crystal, space group, system, functional, result
O6SnSr2Zr, "P4/m, No. 83", -, HSE06@PBE, calculated band gap 5.18 eV
AgAlSeTe, "Cc, No. 9", "(001) biaxial strain, ε = -1.2%", PET-OMAD-S (machine-learned potential), "energy relative to the unstrained cell 1.143 meV/atom; mean in-plane stress, positive in tension -0.577 GPa"